DFT results

r2SCAN meta-GGA gives cubic RbNaAu4 in F-43m, No. 216 a width of the clear window above the lowest plasmon of 0.00 eV, a width of the hyperbolic range of photon energy of 0.00 eV, a chroma C* of 29, a lightness L* of 78, a redness a* of 22 and a yellowness b* of 19.
r2SCAN meta-GGA gives trigonal YAl2C2 in P-3m1, No. 164 a width of the clear window above the lowest plasmon of 0.00 eV, a width of the hyperbolic range of photon energy of 1.46 eV, a chroma C* of 14, a lightness L* of 54, a redness a* of 14 and a yellowness b* of 2.
r2SCAN meta-GGA predicts that CaSc3O3N in Pm-3m has a width of the clear window above the lowest plasmon of 1.71 eV, a width of the hyperbolic range of photon energy of 0.00 eV, a chroma C* of 76, a lightness L* of 89, a redness a* of -8 and a yellowness b* of 76.
r2SCAN meta-GGA gives tetragonal NH4WO3 in P-4m2, No. 115 a width of the clear window above the lowest plasmon of 1.54 eV, a width of the hyperbolic range of photon energy of 0.00 eV, a chroma C* of 110, a lightness L* of 80, a redness a* of 17 and a yellowness b* of 108.
r2SCAN meta-GGA predicts that cubic Sc3O4 in Pm-3m, No. 221 has a width of the clear window above the lowest plasmon of 0.33 eV, a width of the hyperbolic range of photon energy of 0.00 eV, a chroma C* of 58, a lightness L* of 37, a redness a* of 53 and a yellowness b* of 22.
r2SCAN+rVV10 predicts that hexagonal Sc2OS in P63/mmc, No. 194 has a width of the clear window above the lowest plasmon of 0.00 eV, a width of the hyperbolic range of photon energy of 0.00 eV, a chroma C* of 7, a lightness L* of 84, a redness a* of -2 and a yellowness b* of 6.
r2SCAN meta-GGA gives trigonal Ba5Bi6O18 in P321, No. 150 a width of the clear window above the lowest plasmon of 0.50 eV, a width of the hyperbolic range of photon energy of 0.00 eV, a chroma C* of 15, a lightness L* of 36, a redness a* of -9 and a yellowness b* of -12.
r2SCAN meta-GGA predicts that Sc4SbTeBr4 in P2/m has a width of the clear window above the lowest plasmon of 0.17 eV, a width of the hyperbolic range of photon energy of 0.65 eV, a chroma C* of 4, a lightness L* of 44, a redness a* of -2 and a yellowness b* of -3.
r2SCAN+rVV10 gives In2SnSe3 in P-3m1 a width of the clear window above the lowest plasmon of 0.00 eV, a width of the hyperbolic range of photon energy of 0.00 eV, a chroma C* of 10, a lightness L* of 71, a redness a* of -4 and a yellowness b* of -9.
r2SCAN meta-GGA gives hexagonal Mg13GeO12 in P63/mmc, No. 194 a width of the clear window above the lowest plasmon of 0.10 eV, a width of the hyperbolic range of photon energy of 1.34 eV, a chroma C* of 36, a lightness L* of 54, a redness a* of -4 and a yellowness b* of 36.
r2SCAN meta-GGA gives Nd14Bi6O15 in P-4m2 a width of the clear window above the lowest plasmon of 0.56 eV, a width of the hyperbolic range of photon energy of 1.72 eV, a chroma C* of 41, a lightness L* of 47, a redness a* of 41 and a yellowness b* of -2.
r2SCAN meta-GGA predicts that rhombohedral CsNdCuTe3 in R3m, No. 160 has a width of the clear window above the lowest plasmon of 0.18 eV, a width of the hyperbolic range of photon energy of 0.14 eV, a chroma C* of 11, a lightness L* of 55, a redness a* of -3 and a yellowness b* of -11.
r2SCAN meta-GGA predicts that tetragonal MgZr2N3 in I41/amd, No. 141 has a width of the clear window above the lowest plasmon of 0.11 eV, a width of the hyperbolic range of photon energy of 0.00 eV, a chroma C* of 25, a lightness L* of 42, a redness a* of 24 and a yellowness b* of -7.
r2SCAN meta-GGA gives hexagonal Ge4W3N9 in P-6m2, No. 187 a width of the clear window above the lowest plasmon of 0.30 eV, a width of the hyperbolic range of photon energy of 0.49 eV, a chroma C* of 3, a lightness L* of 58, a redness a* of -2 and a yellowness b* of 2.
r2SCAN meta-GGA predicts that tetragonal ReO2 in P42/mnm, No. 136 has a width of the clear window above the lowest plasmon of 0.43 eV, a width of the hyperbolic range of photon energy of 0.03 eV, a chroma C* of 11, a lightness L* of 82, a redness a* of -3 and a yellowness b* of 10.
r2SCAN meta-GGA gives tetragonal Sr4TiNb3O12 in P4/mmm, No. 123 a width of the clear window above the lowest plasmon of 2.60 eV, a width of the hyperbolic range of photon energy of 0.00 eV, a chroma C* of 67, a lightness L* of 32, a redness a* of 66 and a yellowness b* of 6.
r2SCAN+rVV10 gives orthorhombic Li6Cu2ZnGe3 in Imm2, No. 44 a width of the clear window above the lowest plasmon of 0.37 eV, a width of the hyperbolic range of photon energy of 0.00 eV, a chroma C* of 41, a lightness L* of 46, a redness a* of 27 and a yellowness b* of -31.
r2SCAN meta-GGA predicts that cubic Ca3Sc4O8 in P4332, No. 212 has a width of the clear window above the lowest plasmon of 3.36 eV, a width of the hyperbolic range of photon energy of 0.00 eV, a chroma C* of 44, a lightness L* of 24, a redness a* of 44 and a yellowness b* of 4.
r2SCAN meta-GGA predicts that cubic MnAl3N4 in P-43m, No. 215 has a width of the clear window above the lowest plasmon of 0.35 eV, a width of the hyperbolic range of photon energy of 0.00 eV, a chroma C* of 20, a lightness L* of 35, a redness a* of 7 and a yellowness b* of -19.
r2SCAN meta-GGA predicts that ZnSc8Hf3Zr4N16 in R3m has a width of the clear window above the lowest plasmon of 0.53 eV, a width of the hyperbolic range of photon energy of 0.00 eV, a chroma C* of 61, a lightness L* of 49, a redness a* of 61 and a yellowness b* of 5.
r2SCAN meta-GGA gives tetragonal Ag8BrCl in P4/nmm, No. 129 a width of the clear window above the lowest plasmon of 0.00 eV, a width of the hyperbolic range of photon energy of 0.36 eV, a chroma C* of 25, a lightness L* of 88, a redness a* of -6 and a yellowness b* of 24.
r2SCAN meta-GGA predicts that tetragonal NbWO4F2 in P4/mmm, No. 123 has a width of the clear window above the lowest plasmon of 1.04 eV, a width of the hyperbolic range of photon energy of 0.57 eV, a chroma C* of 32, a lightness L* of 20, a redness a* of 13 and a yellowness b* of -29.
r2SCAN+rVV10 predicts that tetragonal Ba2MgBi2F2 in P4/nmm, No. 129 has a width of the clear window above the lowest plasmon of 0.45 eV, a width of the hyperbolic range of photon energy of 1.35 eV, a chroma C* of 19, a lightness L* of 50, a redness a* of -2 and a yellowness b* of -18.
r2SCAN meta-GGA predicts that Li3BC2 in C2/m has a width of the clear window above the lowest plasmon of 0.40 eV, a width of the hyperbolic range of photon energy of 2.31 eV, a chroma C* of 1, a lightness L* of 83, a redness a* of -1 and a yellowness b* of 1.
r2SCAN meta-GGA predicts that cubic MnPtSb in F-43m, No. 216 has a width of the clear window above the lowest plasmon of 0.00 eV, a width of the hyperbolic range of photon energy of 0.00 eV, a chroma C* of 10, a lightness L* of 64, a redness a* of -5 and a yellowness b* of -8.
r2SCAN meta-GGA gives monoclinic Sr4La5C18 in C2/m, No. 12 a width of the clear window above the lowest plasmon of 0.68 eV, a width of the hyperbolic range of photon energy of 0.18 eV, a chroma C* of 45, a lightness L* of 48, a redness a* of 36 and a yellowness b* of 26.
r2SCAN meta-GGA predicts that AlW6O15F6 in R-3 has a width of the clear window above the lowest plasmon of 1.35 eV, a width of the hyperbolic range of photon energy of 0.27 eV, a chroma C* of 59, a lightness L* of 49, a redness a* of 44 and a yellowness b* of 40.
r2SCAN meta-GGA gives Li4MgHf15N20 in P4/m a width of the clear window above the lowest plasmon of 0.49 eV, a width of the hyperbolic range of photon energy of 0.00 eV, a chroma C* of 42, a lightness L* of 35, a redness a* of 38 and a yellowness b* of -18.
r2SCAN meta-GGA predicts that cubic Ba4Bi3SnO12 in Im-3m, No. 229 has a width of the clear window above the lowest plasmon of 0.00 eV, a width of the hyperbolic range of photon energy of 0.00 eV, a chroma C* of 16, a lightness L* of 34, a redness a* of -7 and a yellowness b* of -15.
r2SCAN+rVV10 predicts that monoclinic Mg2Zr3N5 in C2/m, No. 12 has a width of the clear window above the lowest plasmon of 1.04 eV, a width of the hyperbolic range of photon energy of 0.33 eV, a chroma C* of 14, a lightness L* of 48, a redness a* of 1 and a yellowness b* of -14.
r2SCAN meta-GGA predicts that layered LiTiO2 has a width of the clear window above the lowest plasmon of 2.75 eV, a width of the hyperbolic range of photon energy of 0.82 eV, a chroma C* of 43, a lightness L* of 39, a redness a* of 41 and a yellowness b* of 14.
r2SCAN meta-GGA predicts that Mg2CoH6 in P42/mnm has a width of the clear window above the lowest plasmon of 0.98 eV, a width of the hyperbolic range of photon energy of 0.40 eV, a chroma C* of 9, a lightness L* of 47, a redness a* of -4 and a yellowness b* of -8.